Compound  Space group  System  Method  Remark  Result
zincblende ZnSe  F-43m  H interstitial neighboring Cl incorporated on the Se sublattice (H_i–Cl_Se), charge 0, atom: Cl with 4 Zn at 2.37 to 2.94 Å, part of the defect  HSE06 ΔSCF on r²SCAN geometries  such values missed their lab check, which had only other elements  Cl 2p core-level binding energy shift relative to substitutional Cl on the Se site in charge state +1 -0.99 eV
one additional Rh atom in an amorphous SiOₓ network with x = 1.5  -  average of the lowest-energy sites of the cells  DD-PBE0 on r²SCAN geometries  not checked against measurements; the glass is a bond-switching model  ε(0/+) − Ev 2.95 eV; ε(−/0) − Ev 3.08 eV
SiO2(101) (α-cristobalite, 4.9 single silanols/nm²)  -  reaction O-W(NtBu)2(NMe2)* + H2O2 → O-W(NtBu)2(OOH)* + HNMe2 (co-reactant's ligand exchange; following O-H* + W(NtBu)2(NMe2)2 → O-W(NtBu)2(NMe2)* + HNMe2; the grafted W is bonded to one O of the surface), periodic cell with a 1.63 nm² cross section  rev-vdW-DF2//r²SCAN+rVV10  r2SCAN+rVV10 missed its lab check on barriers  energy barrier relative to the adsorbed reactants 0.52 eV; ΔETS (vs. separated reactants) -0.21 eV; reverse barrier height measured from the adsorbed product state 0.74 eV; effective barrier with desorption included (largest climb from any state to a later one along the reaction path) 0.96 eV
AlF3(s)  R-3c  etch reaction AlF3(s) + Hdmae(g) → AlF2(dmae)(g) + HF(g) (dmae = 2-dimethylaminoethoxide)  rev-vdW-DF2//r²SCAN+rVV10  only r2SCAN+rVV10 has a lab check's verdict  overall reaction energy per atom removed 2.05 eV
otherwise clean Si(001)-2×1 with rebonded SB steps  -  reaction SiCl3* → SiCl2* + Cl* (decomposition of an adsorbed fragment; the group's Cl moves to a surface Si atom that is two bonds from its site, and its Si atom bonds to a surface Si atom that is bonded to its site) at two neighbouring rebonded atoms at a step's foot (Si-SiCl3 and Si-Cl), 4.73 nm² cell  r²SCAN+rVV10  a bare dimer is flat rather than buckled in some state; its electronic state is in doubt; the steps were kept buckled, though a level form with spins is lower in some methods  interatomic distance of the newly created Cl-Si bond in the reaction product 2.08 Å; d(Si-Si) of the new bond, product 2.33 Å
amorphous In-Ga-Zn oxide (In:Ga:Zn = 2:3:1)  -  In atom (neighbours O at 2.07, 2.09, 2.19, 2.20 and 2.21 Å; nearest metal Ga at 3.22 Å; 1.98 Å from the defect) at an O vacancy (charge +2; the missing O was bonded to 1 In and 2 Ga; nearest metals Ga at 2.0 Å, In at 2.0 Å, Ga at 3.0 Å, Ga at 3.1 Å and Ga at 3.5 Å)  HSE06 ΔSCF on r²SCAN geometries  not checked against measurements; a learned potential made the glass; without the cell's charged background, about 0.2 eV higher per unit of positive charge  ΔEB(In 3d) with respect to the pristine-film In average 0.47 eV
gaseous CI4  -  name: tetraiodomethane  binary-encounter-Bethe (BEB) theory on G0W0 levels//ωB97X-D3(BJ)  not checked against measurements  total electron-impact ionization cross section Q_ion(70 eV) 23.8 Å²; total electron-impact ionization cross section Q_ion(100 eV) 21.6 Å²; total electron-impact ionization cross section Q_ion(200 eV) 15.6 Å²; total electron-impact ionization cross section Q_ion(500 eV) 8.51 Å²; total electron-impact ionization cross section Q_ion(1000 eV) 5.00 Å²
interstitial Re in amorphous Pd80Si20  -  largest-void insertion with ionic relaxation, mean of the per-site values  r2SCAN  this method missed its lab check; a learned potential made the glass; single hops understate the barrier to diffusion  smallest single-jump activation barrier 0.97 eV